Formula, Symmetry, Case, Method, Remark, Result, measured
D03 Fe3Al, -, "-3.6% uniaxial strain along [111], other dimensions held", HSE06, "doubtful: the cells may be in different spin or electronic states, so their differences needn't come from the stated change", magnetization M 2.03 Bohr magnetons per atom, unstrained Fe3Al (Fm-3m): saturation moment per atom = 1.3 μB
Pb3Zn2S5, I4/mmm, -, MACE-MPA-0 (machine-learned potential), -, formation energy -0.45 eV/atom, -